First-principles data

- trigonal Cd₃Zn₃S₅Te (space group P3m1): DFT (PBEsol) bulk modulus 61 GPa
- rhombohedral VFe₃O₆ (space group R3): DFT (PBEsol) (remark: not the ground state) bulk modulus 186 GPa
- cubic Pt₆Al₂B (space group Fm3̄m): PET-MAD-S 1.6 (machine-learned potential) bulk modulus 212 GPa
- monoclinic Li₂TiCrS₄ (space group P2/m): DFT (PBEsol) bulk modulus 66 GPa
- Y2Ag2Te (space group P-6m2): r2SCAN meta-GGA bulk modulus 65 GPa
- Mg2CuAlSe4 (space group I-42m): DFT (PBEsol) bulk modulus 58 GPa
- rhombohedral Al₇P₂As₅ (space group R3m): PET-OMAD-S (machine-learned potential) bulk modulus 72 GPa
- orthorhombic CuAuMg₆Zn₄ (space group Imm2): SevenNet-0 (machine-learned potential) bulk modulus 52 GPa